Simulation summary

| Formula | Space group | System | Method | Result |
|---|---|---|---|---|
| Sc<sub>2</sub>Cl<sub>3</sub>Br<sub>3</sub> | Pm, #6 | - | PET-MAD-S 1.6 (machine-learned potential) | bulk elastic modulus 12 GPa |
| TiNbSi<sub>4</sub> | F222, #22 | - | GGA-PBE | V/N 14 Å³/atom |
| W2SSe3 | P3m1 | -1.5% uniaxial strain along [1-100], other dimensions held | PBE+D3(BJ) | static ε<sub>r</sub> 13 |
| TiHfCN | R3m, #160 | - | GGA-PBEsol | density of states within about 0.2 eV of the Fermi energy 0.296 states/eV per atom; Fermi-surface average of v<sub>F</sub> 6.667 10⁵ m/s; direction-averaged Drude plasma frequency 6.151 eV; basal-plane Drude plasma energy ħω_p 6.104 eV; c-axis Drude plasma frequency 6.242 eV; product of resistivity and electron mean free path, averaged over directions 9.613 10⁻¹⁶ Ω m² |